{"compound": "a-GaZnO (Ga:Zn = 2:1)", "system": "O atom (bonded to 2 Ga and 1 Zn; 2.91 Å from the defect) at an O vacancy (charge 0; the missing O was bonded to 2 Ga and 1 Zn; nearest metals Ga at 1.5 Å, Ga at 1.6 Å, Zn at 3.3 Å, Ga at 3.3 Å and Ga at 3.5 Å)", "method": "r2SCAN", "remark": "not checked against measurements; a learned potential made the glass; with the core hole its sign may differ", "initial-state O 1s core-level binding energy shift relative to the O average in the defect-free film [eV]": -0.53, "initial-state ΔBE(O 1s) vs. the same atom without the defect [eV]": -0.15}
{"compound": "amorphous In-Zn oxide (In:Zn = 1:2)", "system": "O atom (bonded to 1 In and 3 Zn; 3.23 Å from the defect) at interstitial H (charge -1; as H on metal; nearest metals Zn at 1.6 Å, In at 2.2 Å, Zn at 2.4 Å, In at 3.1 Å and Zn at 3.1 Å)", "method": "r2SCAN", "remark": "not checked against measurements; a learned potential made the glass; usually not the lowest form at this charge; without the cell's charged background, about 0.2 eV higher per unit of positive charge; with the core hole its sign may differ", "initial-state O 1s core-level binding energy shift relative to the O average in the defect-free film [eV]": 0.02, "initial-state ΔBE(O 1s) vs. the same atom without the defect [eV]": 0.12}
{"compound": "a-GaZnO (Ga:Zn = 1:1)", "system": "O atom (bonded to 1 Ga and 3 Zn; to 1 Ga and 2 Zn without the defect; 3.83 Å from the defect) at an O vacancy holding one H (charge +1; as H on metal; the missing O was bonded to 2 Ga and 1 Zn; nearest metals Ga at 1.8 Å, Ga at 2.7 Å, Zn at 3.0 Å, Zn at 3.5 Å and Ga at 3.6 Å)", "method": "r2SCAN", "remark": "not checked against measurements; a learned potential made the glass; without the cell's charged background, about 0.2 eV higher per unit of positive charge; with the core hole its sign may differ", "initial-state O 1s core-level binding energy shift relative to the O average in the defect-free film [eV]": -0.11, "initial-state ΔBE(O 1s) vs. the same atom without the defect [eV]": 0.39}
{"compound": "amorphous In-Ga oxide (In:Ga = 1:2)", "system": "O atom (bonded to 2 Ga; 3.30 Å from the defect) at an O vacancy holding one H (charge +1; as H on metal; the missing O was bonded to 3 Ga; nearest metals Ga at 1.9 Å, Ga at 2.3 Å, Ga at 2.7 Å, Ga at 2.9 Å and Ga at 2.9 Å)", "method": "r2SCAN", "remark": "not checked against measurements; a learned potential made the glass; without the cell's charged background, about 0.2 eV higher per unit of positive charge; with the core hole its sign may differ", "initial-state O 1s core-level binding energy shift relative to the O average in the defect-free film [eV]": -0.87, "initial-state ΔBE(O 1s) vs. the same atom without the defect [eV]": -0.05}
{"compound": "a-InGaO (In:Ga = 2:1)", "system": "O atom (bonded to 2 In and 1 Ga; 3.17 Å from the defect) at interstitial H (charge +1; as a hydroxyl; nearest metals In at 2.6 Å, In at 2.6 Å, In at 2.8 Å, Ga at 2.8 Å and Ga at 3.0 Å)", "method": "r2SCAN", "remark": "not checked against measurements; a learned potential made the glass; without the cell's charged background, about 0.2 eV higher per unit of positive charge; with the core hole its sign may differ", "initial-state O 1s core-level binding energy shift relative to the O average in the defect-free film [eV]": 0.17, "initial-state ΔBE(O 1s) vs. the same atom without the defect [eV]": -0.03}
{"compound": "a-InGaZnO4 (cooling rate 270 K/ps)", "system": "O atom (bonded to 1 In and 2 Ga; 3.33 Å from the defect) at an O vacancy with one H 4.6 Å away (charge +1; as H on metal; the missing O was bonded to 1 In and 3 Zn; the metals nearest to the vacant site are Zn at 1.9 Å, Zn at 2.3 Å, In at 2.6 Å, Zn at 2.9 Å and Ga at 3.2 Å)", "method": "r2SCAN", "remark": "not checked against measurements; a learned potential made the glass; includes a lasting rearrangement of the glass; without the cell's charged background, about 0.2 eV higher per unit of positive charge; with the core hole its sign may differ", "initial-state O 1s core-level binding energy shift relative to the O average in the defect-free film [eV]": -0.55, "initial-state ΔBE(O 1s) vs. the same atom without the defect [eV]": -0.34}
{"compound": "a-InGaO (In:Ga = 1:5)", "system": "O atom (bonded to 3 Ga; 3.98 Å from the defect) at interstitial H (charge +1; as a hydroxyl; nearest metals Ga at 2.4 Å, Ga at 2.5 Å, In at 2.5 Å, Ga at 2.7 Å and Ga at 3.3 Å)", "method": "r2SCAN", "remark": "not checked against measurements; a learned potential made the glass; without the cell's charged background, about 0.2 eV higher per unit of positive charge; with the core hole its sign may differ", "initial-state O 1s core-level binding energy shift relative to the O average in the defect-free film [eV]": 0.24, "initial-state ΔBE(O 1s) vs. the same atom without the defect [eV]": 0.16}
{"compound": "amorphous 2:3:1 indium-gallium-zinc oxide", "system": "O atom (of a hydroxyl; neighbours Ga at 1.88 Å (which has 4 O), In at 2.17 Å (5 O); H at 0.983 Å; 0.98 Å from the defect) at an O vacancy holding two H (charge +2; as one H on metal and a hydroxyl; the missing O was bonded to 1 In and 2 Ga; nearest metals Ga at 1.9 Å, In at 1.9 Å, Ga at 3.1 Å, Ga at 3.2 Å and Ga at 3.6 Å)", "method": "r2SCAN", "remark": "not checked against measurements; a learned potential made the glass; includes a lasting rearrangement of the glass; without the cell's charged background, about 0.2 eV higher per unit of positive charge; with the core hole its sign may differ", "initial-state O 1s core-level binding energy shift relative to the O average in the defect-free film [eV]": 0.69, "initial-state ΔBE(O 1s) vs. the same atom without the defect [eV]": 0.82}